We ran RPBE on face-centered cubic Cu and found that its mean density of states in a window of roughly ±0.2 eV centred on EF is 0.310 states/eV per atom and its average electron speed at the Fermi level is 10.72 10⁵ m/s. We ran EAM (force field) on NiPd (P-6m2) (remark: without LO-TO splitting) and found that its highest optical phonon frequency at Γ is 248 1/cm. We ran rev-vdW-DF2 on FeTaS2Te2 (P-6m2) and found that its volume per atom is 21 Å^3/atom. When NiCr2S2O10 (P-1) is calculated with DFT-r2SCAN, the largest atomic spin magnetic moment is 1.590 μ_B. We ran DFT-PBE on CuInO2 (R3m) (+1.5% uniaxial strain along [11-20]) and found that its mean density of states in a window of roughly ±0.2 eV centred on EF is 0.234 states/eV per atom, its average electron speed at the Fermi level is 1.499 10⁵ m/s, its E(ε) − E(0) is -1.807 meV/atom and its uniaxial stress (+ tensile, − compressive) is -1.281 GPa. We ran DFT-PBE on ordered In₀.₅GaAl₀.₅O₃ (R3, No. 146) ((0001) plane strained biaxially by +1.2%) and found that its electron effective mass m* is 0.24 m_0. When an atomically thin sheet of Sc₂Se₂Te is calculated with RPBE, the EA is 4.4 eV. We ran DFT-PBEsol on ordered In₀.₅Al₀.₅P₀.₅As₀.₅ (P3m1, No. 156) ((0001) plane strained biaxially by -1%) (remark: without LO-TO splitting) and found that its highest optical phonon frequency at Γ is 411 1/cm.